When ordered Ge0.25Si0.75 (C2/m) is calculated with PBEsol, the shortest distance between two atoms other than H is 2.351 Å.